Relaxed structures from a DFT study of N2O adsorbed on bare Ni(111)

They can include metastable forms and reference structures, such as a clean host or a free molecule. Learned potentials proposed many of the starting structures, and made any amorphous part.

A slab (N2Ni64O, net moment 49.8 μB), relaxed in r2SCAN+rVV10 with the first 32 atoms held:
67
Lattice="9.8011 0 0 -4.9006 8.488 0 0 0 23" pbc="T T F"
Ni 0 1.415 5
Ni 2.45 1.415 5
Ni 4.901 1.415 5
Ni 7.351 1.415 5
Ni -1.225 3.537 5
Ni 1.225 3.537 5
Ni 3.675 3.537 5
Ni 6.126 3.537 5
Ni -2.45 5.659 5
Ni 0 5.659 5
Ni 2.45 5.659 5
Ni 4.901 5.659 5
Ni -3.675 7.781 5
Ni -1.225 7.781 5
Ni 1.225 7.781 5
Ni 3.675 7.781 5
Ni 1.225 0.707 7.001
Ni 3.675 0.707 7.001
Ni 6.126 0.707 7.001
Ni 8.576 0.707 7.001
Ni 0 2.829 7.001
Ni 2.45 2.829 7.001
Ni 4.901 2.829 7.001
Ni 7.351 2.829 7.001
Ni -1.225 4.951 7.001
Ni 1.225 4.951 7.001
Ni 3.675 4.951 7.001
Ni 6.126 4.951 7.001
Ni -2.45 7.073 7.001
Ni 0 7.073 7.001
Ni 2.45 7.073 7.001
Ni 4.901 7.073 7.001
Ni -1.215 2.123 8.995
Ni 1.232 2.135 9.011
Ni 3.681 2.116 8.992
Ni 6.138 2.117 8.985
Ni -2.438 4.245 8.992
Ni 0.012 4.241 8.995
Ni 2.443 4.225 9.015
Ni 4.905 4.237 8.991
Ni -3.64 6.34 9.026
Ni 3.69 6.349 8.986
Ni -1.219 6.352 8.989
Ni 1.233 6.352 8.983
Ni -4.883 8.481 8.99
Ni -2.445 8.482 8.992
Ni 0.009 8.475 8.985
Ni 2.465 8.474 8.981
Ni 0.013 1.364 10.969
Ni 2.468 1.398 10.977
Ni 4.91 1.401 10.974
Ni 7.34 1.362 10.963
Ni -1.274 3.43 10.974
Ni 3.684 3.523 10.979
Ni 6.084 3.499 10.97
Ni 4.916 5.643 10.981
Ni 0.069 5.721 10.97
Ni 2.487 5.659 10.966
Ni -3.659 7.759 10.977
Ni -1.216 7.822 10.966
Ni 1.251 7.782 10.96
Ni 3.693 7.758 10.97
Ni 1.239 3.529 11.11
Ni -2.451 5.638 11.106
N -1.065 4.987 12.213
O 0.488 3.54 12.889
N -0.799 3.908 12.896

A slab (N2Ni64O, net moment 50.4 μB), relaxed in r2SCAN+rVV10 with the first 32 atoms held:
67
Lattice="9.8011 0 0 -4.9006 8.488 0 0 0 23" pbc="T T F"
Ni 0 1.415 5
Ni 2.45 1.415 5
Ni 4.901 1.415 5
Ni 7.351 1.415 5
Ni -1.225 3.537 5
Ni 1.225 3.537 5
Ni 3.675 3.537 5
Ni 6.126 3.537 5
Ni -2.45 5.659 5
Ni 0 5.659 5
Ni 2.45 5.659 5
Ni 4.901 5.659 5
Ni -3.675 7.781 5
Ni -1.225 7.781 5
Ni 1.225 7.781 5
Ni 3.675 7.781 5
Ni 1.225 0.707 7.001
Ni 3.675 0.707 7.001
Ni 6.126 0.707 7.001
Ni 8.576 0.707 7.001
Ni 0 2.829 7.001
Ni 2.45 2.829 7.001
Ni 4.901 2.829 7.001
Ni 7.351 2.829 7.001
Ni -1.225 4.951 7.001
Ni 1.225 4.951 7.001
Ni 3.675 4.951 7.001
Ni 6.126 4.951 7.001
Ni -2.45 7.073 7.001
Ni 0 7.073 7.001
Ni 2.45 7.073 7.001
Ni 4.901 7.073 7.001
Ni -1.212 2.114 8.991
Ni 1.237 2.113 8.989
Ni 3.688 2.114 8.992
Ni 6.138 2.114 8.992
Ni -2.437 4.236 8.992
Ni 0.012 4.238 8.997
Ni 2.463 4.236 8.991
Ni 4.913 4.236 8.992
Ni -3.663 6.359 8.991
Ni -1.212 6.358 8.996
Ni 1.236 6.357 8.998
Ni 3.689 6.359 8.989
Ni -4.888 8.48 8.992
Ni -2.438 8.48 8.992
Ni 0.012 8.48 8.991
Ni 2.464 8.48 8.989
Ni 0.02 1.403 10.977
Ni 2.47 1.403 10.978
Ni 4.92 1.403 10.978
Ni 7.37 1.402 10.978
Ni -1.207 3.521 10.976
Ni 1.247 3.52 10.971
Ni 3.695 3.524 10.978
Ni 6.145 3.524 10.978
Ni -2.436 5.646 10.975
Ni 0.017 5.647 11.001
Ni 2.477 5.646 10.973
Ni 4.921 5.647 10.978
Ni -3.656 7.769 10.978
Ni -1.206 7.773 10.976
Ni 1.247 7.773 10.971
Ni 3.695 7.77 10.977
O 0.058 5.645 13.773
N 1.21 5.662 14.044
N 2.315 5.68 14.258

A slab (N2Ni64O, net moment 49.9 μB), relaxed in r2SCAN+rVV10 with the first 32 atoms held:
67
Lattice="9.8011 0 0 -4.9006 8.488 0 0 0 23" pbc="T T F"
Ni 0 1.415 5
Ni 2.45 1.415 5
Ni 4.901 1.415 5
Ni 7.351 1.415 5
Ni -1.225 3.537 5
Ni 1.225 3.537 5
Ni 3.675 3.537 5
Ni 6.126 3.537 5
Ni -2.45 5.659 5
Ni 0 5.659 5
Ni 2.45 5.659 5
Ni 4.901 5.659 5
Ni -3.675 7.781 5
Ni -1.225 7.781 5
Ni 1.225 7.781 5
Ni 3.675 7.781 5
Ni 1.225 0.707 7.001
Ni 3.675 0.707 7.001
Ni 6.126 0.707 7.001
Ni 8.576 0.707 7.001
Ni 0 2.829 7.001
Ni 2.45 2.829 7.001
Ni 4.901 2.829 7.001
Ni 7.351 2.829 7.001
Ni -1.225 4.951 7.001
Ni 1.225 4.951 7.001
Ni 3.675 4.951 7.001
Ni 6.126 4.951 7.001
Ni -2.45 7.073 7.001
Ni 0 7.073 7.001
Ni 2.45 7.073 7.001
Ni 4.901 7.073 7.001
Ni 4.912 -0.001 9.025
Ni -1.216 2.114 8.98
Ni 1.24 2.114 8.981
Ni 3.697 2.106 9.012
Ni 6.127 2.104 9.011
Ni -2.435 4.234 8.982
Ni 2.459 4.236 8.983
Ni 4.912 4.234 8.986
Ni 0.014 4.254 9.001
Ni -3.662 6.363 8.984
Ni -1.203 6.367 8.995
Ni 1.225 6.367 8.996
Ni 3.683 6.363 8.984
Ni -4.889 8.482 8.981
Ni -2.426 8.476 9.001
Ni 2.447 8.473 9.002
Ni 0.018 1.404 10.964
Ni 2.439 1.408 10.958
Ni 7.4 1.406 10.956
Ni -1.208 3.517 10.961
Ni 1.244 3.516 10.961
Ni 3.68 3.549 10.961
Ni 6.158 3.548 10.958
Ni -2.479 5.624 10.963
Ni 2.514 5.624 10.966
Ni 4.918 5.654 10.974
Ni -3.671 7.769 10.966
Ni -1.257 7.774 11.04
Ni 1.29 7.767 11.047
Ni 3.707 7.768 10.965
Ni 4.919 1.461 11.126
Ni 0.021 5.601 11.055
O 0.006 7.064 12.144
N 4.932 1.479 12.95
N 4.939 1.495 14.056

A slab (N2Ni64O, net moment 39.4 μB), relaxed in rev-vdW-DF2 with the first 32 atoms held:
67
Lattice="9.8913 0 0 -4.9457 8.5661 0 0 0 23.2116" pbc="T T F"
Ni 0 1.428 5.046
Ni 2.472 1.428 5.046
Ni 4.946 1.428 5.046
Ni 7.419 1.428 5.046
Ni -1.236 3.57 5.046
Ni 1.236 3.57 5.046
Ni 3.709 3.57 5.046
Ni 6.182 3.57 5.046
Ni -2.473 5.711 5.046
Ni 0 5.711 5.046
Ni 2.473 5.711 5.046
Ni 4.946 5.711 5.046
Ni -3.709 7.853 5.046
Ni -1.236 7.853 5.046
Ni 1.236 7.853 5.046
Ni 3.709 7.853 5.046
Ni 1.236 0.714 7.065
Ni 3.709 0.714 7.065
Ni 6.182 0.714 7.065
Ni 8.655 0.714 7.065
Ni 0 2.855 7.065
Ni 2.472 2.855 7.065
Ni 4.946 2.855 7.065
Ni 7.419 2.855 7.065
Ni -1.236 4.997 7.065
Ni 1.236 4.997 7.065
Ni 3.709 4.997 7.065
Ni 6.182 4.997 7.065
Ni -2.473 7.138 7.065
Ni 0 7.138 7.065
Ni 2.473 7.138 7.065
Ni 4.946 7.138 7.065
Ni 2.469 0 9.075
Ni -1.235 2.145 9.082
Ni 3.709 2.138 9.076
Ni 6.187 2.138 9.072
Ni 1.234 2.159 9.104
Ni -2.47 4.284 9.082
Ni 0.002 4.283 9.085
Ni 2.455 4.269 9.107
Ni 4.942 4.279 9.074
Ni -3.684 6.403 9.115
Ni -1.241 6.422 9.069
Ni 1.24 6.418 9.066
Ni 3.717 6.412 9.072
Ni -4.936 8.558 9.071
Ni 0.004 8.559 9.072
Ni 2.482 8.557 9.066
Ni 0.002 1.375 11.058
Ni 2.475 1.421 11.073
Ni 4.942 1.422 11.075
Ni 7.397 1.38 11.061
Ni -1.293 3.458 11.096
Ni 6.135 3.541 11.062
Ni 3.708 3.562 11.076
Ni 2.494 5.719 11.066
Ni 4.948 5.701 11.079
Ni 0.053 5.792 11.063
Ni -3.706 7.836 11.074
Ni 3.716 7.836 11.071
Ni -1.242 7.899 11.057
Ni 1.253 7.863 11.062
Ni 1.247 3.56 11.233
Ni -2.484 5.695 11.219
N -1.082 5.035 12.284
O 0.524 3.662 13.027
N -0.774 3.988 13.022

A slab (N2Ni64O, net moment 39.9 μB), relaxed in vdW-DF2 with the first 32 atoms held:
67
Lattice="10.2343 0 0 -5.1172 8.8632 0 0 0 24.0166" pbc="T T F"
Ni 0 1.478 5.221
Ni 2.558 1.478 5.221
Ni 5.118 1.478 5.221
Ni 7.676 1.478 5.221
Ni -1.279 3.693 5.221
Ni 1.279 3.693 5.221
Ni 3.837 3.693 5.221
Ni 6.397 3.693 5.221
Ni -2.558 5.909 5.221
Ni 0 5.909 5.221
Ni 2.558 5.909 5.221
Ni 5.118 5.909 5.221
Ni -3.837 8.125 5.221
Ni -1.279 8.125 5.221
Ni 1.279 8.125 5.221
Ni 3.837 8.125 5.221
Ni 1.279 0.738 7.31
Ni 3.837 0.738 7.31
Ni 6.397 0.738 7.31
Ni 8.955 0.738 7.31
Ni 0 2.954 7.31
Ni 2.558 2.954 7.31
Ni 5.118 2.954 7.31
Ni 7.676 2.954 7.31
Ni -1.279 5.17 7.31
Ni 1.279 5.17 7.31
Ni 3.837 5.17 7.31
Ni 6.397 5.17 7.31
Ni -2.558 7.386 7.31
Ni 0 7.386 7.31
Ni 2.558 7.386 7.31
Ni 5.118 7.386 7.31
Ni 2.549 0.007 9.39
Ni -1.278 2.215 9.375
Ni 1.278 2.243 9.436
Ni 3.833 2.218 9.393
Ni 6.397 2.218 9.383
Ni 0.004 4.429 9.386
Ni 2.534 4.418 9.435
Ni 5.106 4.436 9.39
Ni 7.667 4.444 9.385
Ni -1.295 6.647 9.385
Ni 1.28 6.646 9.375
Ni 3.848 6.64 9.385
Ni -5.106 8.857 9.385
Ni -0.002 8.86 9.383
Ni 2.566 8.858 9.379
Ni -3.806 6.628 9.454
Ni -0.01 1.446 11.444
Ni 7.661 1.458 11.438
Ni -1.324 3.62 11.405
Ni 6.339 3.671 11.439
Ni 2.579 5.931 11.443
Ni 0.039 5.982 11.405
Ni 1.287 8.145 11.438
Ni -1.29 8.183 11.439
Ni 2.55 1.485 11.468
Ni 5.111 1.48 11.46
Ni 3.826 3.695 11.468
Ni 5.119 5.91 11.473
Ni -3.839 8.121 11.473
Ni 3.839 8.123 11.457
Ni 1.275 3.694 11.724
Ni -2.578 5.918 11.717
N -1.112 5.072 12.733
O 0.649 4.054 13.638
N -0.487 4.712 13.8

A slab (N2Ni64O, net moment 39.4 μB), relaxed in rev-vdW-DF2 with the first 32 atoms held:
67
Lattice="9.8913 0 0 -4.9457 8.5661 0 0 0 23.2116" pbc="T T F"
Ni 0 1.428 5.046
Ni 2.472 1.428 5.046
Ni 4.946 1.428 5.046
Ni 7.419 1.428 5.046
Ni -1.236 3.57 5.046
Ni 1.236 3.57 5.046
Ni 3.709 3.57 5.046
Ni 6.182 3.57 5.046
Ni -2.473 5.711 5.046
Ni 0 5.711 5.046
Ni 2.473 5.711 5.046
Ni 4.946 5.711 5.046
Ni -3.709 7.853 5.046
Ni -1.236 7.853 5.046
Ni 1.236 7.853 5.046
Ni 3.709 7.853 5.046
Ni 1.236 0.714 7.065
Ni 3.709 0.714 7.065
Ni 6.182 0.714 7.065
Ni 8.655 0.714 7.065
Ni 0 2.855 7.065
Ni 2.472 2.855 7.065
Ni 4.946 2.855 7.065
Ni 7.419 2.855 7.065
Ni -1.236 4.997 7.065
Ni 1.236 4.997 7.065
Ni 3.709 4.997 7.065
Ni 6.182 4.997 7.065
Ni -2.473 7.138 7.065
Ni 0 7.138 7.065
Ni 2.473 7.138 7.065
Ni 4.946 7.138 7.065
Ni 4.951 0.009 9.11
Ni 1.244 2.138 9.066
Ni 3.726 2.128 9.099
Ni 6.174 2.127 9.1
Ni 8.656 2.138 9.067
Ni -2.465 4.276 9.067
Ni 0.006 4.293 9.091
Ni 2.476 4.274 9.067
Ni 4.951 4.278 9.07
Ni -3.703 6.425 9.069
Ni -1.226 6.424 9.079
Ni 1.238 6.423 9.079
Ni 3.714 6.424 9.069
Ni -4.941 8.565 9.069
Ni -2.456 8.556 9.088
Ni 2.466 8.555 9.088
Ni 0.005 1.424 11.068
Ni 2.447 1.424 11.055
Ni 7.454 1.423 11.055
Ni -1.23 3.557 11.063
Ni 1.244 3.557 11.063
Ni 3.704 3.59 11.056
Ni 6.202 3.59 11.056
Ni -2.508 5.686 11.055
Ni 2.524 5.683 11.055
Ni 4.954 5.713 11.069
Ni -3.715 7.849 11.065
Ni -1.273 7.845 11.145
Ni 1.289 7.843 11.146
Ni 3.73 7.847 11.065
Ni 4.95 1.484 11.244
Ni 0.008 5.659 11.164
O 0.011 7.128 12.243
N 4.948 1.53 13.059
N 4.949 1.544 14.174

A slab (N2Ni64O, net moment 39.9 μB), relaxed in vdW-DF2 with the first 32 atoms held:
67
Lattice="10.2343 0 0 -5.1172 8.8632 0 0 0 24.0166" pbc="T T F"
Ni 0 1.478 5.221
Ni 2.558 1.478 5.221
Ni 5.118 1.478 5.221
Ni 7.676 1.478 5.221
Ni -1.279 3.693 5.221
Ni 1.279 3.693 5.221
Ni 3.837 3.693 5.221
Ni 6.397 3.693 5.221
Ni -2.558 5.909 5.221
Ni 0 5.909 5.221
Ni 2.558 5.909 5.221
Ni 5.118 5.909 5.221
Ni -3.837 8.125 5.221
Ni -1.279 8.125 5.221
Ni 1.279 8.125 5.221
Ni 3.837 8.125 5.221
Ni 1.279 0.738 7.31
Ni 3.837 0.738 7.31
Ni 6.397 0.738 7.31
Ni 8.955 0.738 7.31
Ni 0 2.954 7.31
Ni 2.558 2.954 7.31
Ni 5.118 2.954 7.31
Ni 7.676 2.954 7.31
Ni -1.279 5.17 7.31
Ni 1.279 5.17 7.31
Ni 3.837 5.17 7.31
Ni 6.397 5.17 7.31
Ni -2.558 7.386 7.31
Ni 0 7.386 7.31
Ni 2.558 7.386 7.31
Ni 5.118 7.386 7.31
Ni 0.001 0 9.379
Ni 5.119 0.009 9.431
Ni 1.285 2.214 9.377
Ni 3.857 2.198 9.425
Ni 6.38 2.197 9.424
Ni 8.951 2.214 9.377
Ni -2.552 4.425 9.377
Ni 0.003 4.446 9.409
Ni 2.557 4.423 9.377
Ni 5.119 4.427 9.381
Ni -3.833 6.65 9.38
Ni 1.275 6.649 9.393
Ni 3.839 6.649 9.38
Ni -1.269 6.651 9.393
Ni -2.544 8.855 9.402
Ni 2.546 8.852 9.403
Ni 0.001 1.476 11.449
Ni 2.52 1.476 11.435
Ni 7.715 1.475 11.435
Ni -1.277 3.681 11.445
Ni 1.283 3.68 11.446
Ni 3.825 3.721 11.435
Ni 6.415 3.72 11.435
Ni -2.61 5.88 11.434
Ni 2.617 5.877 11.434
Ni -3.854 8.125 11.447
Ni 3.858 8.121 11.447
Ni 5.12 5.914 11.451
Ni -1.354 8.131 11.541
Ni 1.358 8.124 11.542
Ni 0.005 5.831 11.57
Ni 5.116 1.554 11.666
O 0.002 7.387 12.601
N 5.126 1.547 13.567
N 5.131 1.525 14.679
